Calculated properties

Task: estimate the DFT-PBEsol result for a 2D sheet of Cl1 Ge4 H4 N1 (remark: doubtful).
Answer: VBM depth below vacuum 4.63 eV

Q: What does HSE06@PBE give for a 2D sheet of Cl18 Pb2 Si1 Zn3?
A: The VBM depth below vacuum is 8.75 eV.

Task: estimate the DFT (LDA) result for a 2D sheet of In1 S1.
Answer: VBM depth below vacuum 6.59 eV

Q: What does DFT-PBE give for a 2D sheet of Hf2 S5 Se1 Ti1 (in the Hf<sub>2</sub>ZrS<sub>5</sub>Se lattice)?
A: The VBM depth below vacuum is 6.10 eV.

Q: What does DFT-r2SCAN give for a 2D sheet of ordered GeSe<sub>0.25</sub>S<sub>1.75</sub> (in the Sn<sub>4</sub>SeS<sub>7</sub> lattice) (remark: doubtful)?
A: The VBM depth below vacuum is 6.97 eV.

Q: What does WC give for a 2D sheet of ordered AlSe<sub>0.5</sub>S<sub>0.5</sub> (remark: doubtful)?
A: The VBM depth below vacuum is 6.08 eV.

Q: What does DFT-PBEsol give for a 2D sheet of P (uniaxial strain ε<sub>xx</sub> = +1.6%, x ∥ shortest lattice vector)?
A: The VBM depth below vacuum is 4.88 eV.

Task: estimate the r2SCAN+rVV10 result for a 2D sheet of ordered W<sub>0.5</sub>Mo<sub>0.5</sub>SSe (+1.6% equibiaxial in-plane strain) (remark: doubtful).
Answer: VBM depth below vacuum 5.54 eV

Task: estimate the DFT (LDA) result for a 2D sheet of ordered SnS<sub>0.25</sub>Se<sub>0.25</sub>Te<sub>0.5</sub> (remark: doubtful).
Answer: VBM depth below vacuum 4.60 eV

Q: What does DFT-PBEsol give for a 2D sheet of ordered SnS<sub>0.25</sub>Se<sub>1.75</sub> (remark: doubtful)?
A: The VBM depth below vacuum is 6.11 eV.

Q: What does DFT-HSE06 give for a sheet of Zn2PBr (remark: doubtful)?
A: The VBM depth below vacuum is 4.75 eV.

Q: What does optB86b-vdW give for a 2D sheet of Cl1 In1 O1?
A: The VBM depth below vacuum is 7.79 eV.

Task: estimate the HSEsol result for a 2D sheet of Sc2 Se1 Te2.
Answer: VBM depth below vacuum 5.56 eV

Q: What does DFT (LDA) give for a sheet of In3GaTe4 (remark: doubtful)?
A: The VBM depth below vacuum is 5.60 eV.

Q: What does DFT (LDA) give for a 2D sheet of Ge1 Hg1 Se2 (remark: doubtful)?
A: The VBM depth below vacuum is 5.66 eV.

Q: What does PBE+D3(BJ) give for a sheet of InGaS2 (remark: doubtful)?
A: The VBM depth below vacuum is 6.53 eV.

Q: What does RPBE give for a 2D sheet of ordered Mo<sub>0.5</sub>W<sub>0.5</sub>S<sub>2</sub>?
A: The VBM depth below vacuum is 5.71 eV.

Task: estimate the DFT-PBE result for a 2D sheet of Al1 Ga5 Se6 (remark: doubtful).
Answer: VBM depth below vacuum 5.77 eV

Task: estimate the DFT-PBE result for a sheet of W2Se3S (remark: doubtful).
Answer: VBM depth below vacuum 5.30 eV

Task: estimate the WC result for a sheet of PbCl2 (+4.5% biaxial strain in its plane).
Answer: VBM depth below vacuum 7.18 eV

Q: What does DFT (LDA) give for a 2D sheet of Ba1 Sb2 Te4?
A: The VBM depth below vacuum is 5.49 eV.

Task: estimate the LDA+U result for a 2D sheet of Br4 Co1 Ni1 (+1.5% equibiaxial in-plane strain).
Answer: VBM depth below vacuum 7.09 eV

Q: What does DFT-PBE give for a 2D sheet of Ga1 S1 (-0.8% in-plane uniaxial strain perpendicular to the shortest lattice vector)?
A: The VBM depth below vacuum is 6.24 eV.

Task: estimate the DFT-PBEsol result for a 2D sheet of Ga1 Te1.
Answer: VBM depth below vacuum 5.09 eV